HgSnS₂ in P6₃mc | r²SCAN+rVV10 | direction-averaged hole mass m_h (harmonic mean): 0.954 m0